Simulation summary

AlSI (Pca2$_1$); rev-vdW-DF2; computed minimum vertical gap between the valence and conduction bands: 2.99 eV
AlInTe$_3$ (Cc); hybrid DFT (HSE06); computed minimum vertical gap between the valence and conduction bands: 1.60 eV
RbSiB$_3$ (R$\bar{3}$m); DFT (r2SCAN); computed minimum vertical gap between the valence and conduction bands: 2.36 eV
Ge5Se4S (Cmcm); HSE06+D3; computed minimum vertical gap between the valence and conduction bands: 0.41 eV; ρ: 4.77 g/cm³
Ge$_2$TeS$_6$ (P2$_1$); r2SCAN+rVV10; computed minimum vertical gap between the valence and conduction bands: 1.28 eV
CdYAsO (P4/nmm); hybrid DFT (HSE06); computed minimum vertical gap between the valence and conduction bands: 1.50 eV; ρ: 6.40 g/cm³; E$_{hull}$ (compound itself excluded from the hull): 84 meV per atom
vanadium(II) phosphate (V$_3$(PO$_4$)$_2$) (C2/m); r2SCAN+U; computed minimum vertical gap between the valence and conduction bands: 3.01 eV
CmTeI (Pmmn); hybrid DFT (HSE06); computed minimum vertical gap between the valence and conduction bands: 2.28 eV
RuNF$_2$ (C2/c); r2SCAN+rVV10; computed minimum vertical gap between the valence and conduction bands: 1.18 eV
Mo$_2$MgCaN$_4$ (P$\bar{3}$m1); hybrid DFT (HSE06); computed minimum vertical gap between the valence and conduction bands: 1.94 eV
GeWO$_4$ (Pnna); B3LYP; computed minimum vertical gap between the valence and conduction bands: 3.20 eV; computed E$_{gap}$ with SO coupling: 3.09 eV; ρ: 6.44 g/cm³; E$_{hull}$ (compound itself excluded from the hull): 44 meV per atom
gallia (Ga$_2$O$_3$) (Im$\bar{3}$m); DFT (r2SCAN); computed minimum vertical gap between the valence and conduction bands: 1.79 eV [expt.: Ga2O3 (β, monoclinic, C2/m): smallest direct gap 4.76 eV]
Fe$_9$Mn$_3$O$_{16}$ (Pm); r2SCAN+U; computed minimum vertical gap between the valence and conduction bands: 0.63 eV
ZrK$_2$RbTeBrF$_4$ (I4mm); DFT (r2SCAN); computed minimum vertical gap between the valence and conduction bands: 3.50 eV
SnPtS$_2$ (Pc); r2SCAN+rVV10; computed minimum vertical gap between the valence and conduction bands: 0.98 eV
Mg4(BH4)(BO3)2F (C2/c); hybrid DFT (HSE06); computed minimum vertical gap between the valence and conduction bands: 6.88 eV
Tl6Si2O7 (P-3); hybrid DFT (HSE06); computed minimum vertical gap between the valence and conduction bands: 2.20 eV; computed E$_{gap}$ with SO coupling: 2.08 eV
Zr$_3$NS$_4$O$_{17}$F$_5$ (P1); hybrid DFT (HSE06); computed minimum vertical gap between the valence and conduction bands: 3.16 eV; computed E$_{gap}$ with SO coupling: 3.16 eV
Fe$_5$GeO$_8$ (F$\bar{4}$3m); hybrid DFT (HSE06); computed minimum vertical gap between the valence and conduction bands: 0.89 eV
chlorine monofluoride (ClF) (Cmc2$_1$); hybrid DFT (HSE06); computed minimum vertical gap between the valence and conduction bands: 3.91 eV
zinc orthotellurate (Zn$_3$TeO$_6$) (C2); DFT (r2SCAN); computed minimum vertical gap between the valence and conduction bands: 2.10 eV
Mn3In2Al4Te7Se5 (Pmm2); r2SCAN+rVV10; computed minimum vertical gap between the valence and conduction bands: 0.37 eV
VSiSe3 (R-3); hybrid DFT (HSE06); computed minimum vertical gap between the valence and conduction bands: 1.80 eV
Tc$_4$Ti$_6$Sr$_{15}$O$_{35}$ (Immm); hybrid DFT (HSE06); computed minimum vertical gap between the valence and conduction bands: 2.39 eV
La$_4$BaSi$_3$O$_{13}$ (P6$_3$); hybrid DFT (HSE06); computed minimum vertical gap between the valence and conduction bands: 6.47 eV
Zn$_2$AlO$_6$As (P2/c); r2SCAN+rVV10; computed minimum vertical gap between the valence and conduction bands: 2.01 eV
MoZn$_2$O$_5$ (C2/c); DFT (r2SCAN); computed minimum vertical gap between the valence and conduction bands: 3.04 eV
Mg3IrO6 (R-3); hybrid DFT (HSE06); computed minimum vertical gap between the valence and conduction bands: 2.00 eV; ρ: 5.56 g/cm³
monazite-type calcium selenate (P2$_1$/c); hybrid DFT (HSE06); computed minimum vertical gap between the valence and conduction bands: 5.85 eV; computed E$_{gap}$ with SO coupling: 5.85 eV
VCrKOS$_2$ (Imma); hybrid DFT (HSE06); computed minimum vertical gap between the valence and conduction bands: 1.55 eV
RuSi$_2$O$_6$ (C2/c); DFT (r2SCAN); computed minimum vertical gap between the valence and conduction bands: 0.57 eV
BaIrO4 (Pm); hybrid DFT (HSE06); computed minimum vertical gap between the valence and conduction bands: 1.71 eV